Within PBEsol, TaNb$_3$Mo$_2$ (11$\bar{2}$0) in No. 164 (9.1 Å thin film) is found to have a vacuum work function of 4.59 eV.
Within PBE+D3(BJ), a free-standing 2D crystal of alpha-HgI$_2$ in No. 137 (1L) (remark: doubtful) is found to have a harmonic average of the effective mass of holes over crystal directions of 0.810 m₀.
The point defect $\mathrm{As_{C}}$ (site 5 of 5) in C$_5$Si in No. 156 (+0.75% equibiaxial strain in (0001) ∥ cubic {111}, replacing 1 in every 45) was studied in PBE+D3(BJ) (remark: doubtful: it includes the strain energy of another functional's geometry), where its substitution energy E$_{sub}$ equals 4.14 eV.
The neutral point defect $\mathrm{V_{Se}}$ (next to 1 Mg and 3 Zn) in MgZnSe$_2$ in No. 156 (36 atoms per supercell, pure elements as reference) was studied in PET-OMat-S+D3(BJ) (machine-learned potential), where its formation energy E$_f$ equals 3.81 eV.
Na3Ag5Se4 in P-43m was studied in LAK, where its average volume per atom equals 24.2 Å³ per atom.
Within PBEsol, Co3Ag3Sn2 in Pmm2 is found to have a ΔH$_f$ of 0.21 eV atom⁻¹.
Al$_3$P$_2$As in No. 8 was studied in LAK (remark: doubtful: it includes the strain energy of another functional's geometry), where its ΔH$_f$ equals -0.69 eV atom⁻¹.
Hf$_4$Sc$_2$FeSb$_2$ in No. 38 was studied in SCAN, where its average volume per atom equals 20.4 Å³ per atom.
Within PBEsol, Cd substituting for Ag in AgAl5 in C2/m (1 in 6) is found to have a substitution energy E$_{sub}$ of 0.61 eV.
The point defect $\mathrm{Zn_{Au}}$ in Na$_3$AuS$_2$ in No. 167 (site fraction 1/4) was studied in PBEsol, where its substitution energy E$_{sub}$ equals 1.51 eV.
The point defect $\mathrm{Rb_{Ba}}$ in BaCaSi$_4$ in No. 10 (site fraction 1/4) was studied in PBE, where its a-axis lattice constant equals 5.308 Å, its lattice parameter b equals 3.979 Å, its unit-cell edge length c equals 6.837 Å, its average distance from the dopant site to its 6 nearest neighbors equals 3.281 Å and its change in cell volume per atom equals 0.885 %.
Within LDA, MnP-type NiSi in Pnma (remark: doubtful: it includes the strain energy of another functional's geometry) is found to have a ΔH$_f$ of -0.59 eV atom⁻¹. As measured, NiSi (Pnma) has a formation enthalpy of -89.6 kJ/mol (298 K).
Within MACE-MPA-0+D3(BJ) (machine-learned potential), PbSn$_3$O$_4$ in No. 25 is found to have a ΔH$_f$ of -1.45 eV atom⁻¹.
Within PBE, NiAs-type NiTe (10$\bar{1}$0) (13.8 Å thin film) is found to have a vacuum work function of 4.64 eV.
Within PBE+D3(BJ), InGa$_2$Al$_2$As$_5$ (010) in No. 8 (8.2 Å thin film) (remark: doubtful: it includes the strain energy of another functional's geometry) is found to have a γ$_{surf}$ of 0.81 J m⁻².
Sc$_2$BiFeO$_6$ in No. 146 was studied in PBE, where its largest single-site spin moment (m$_{max}$) equals 3.943 Bohr magnetons.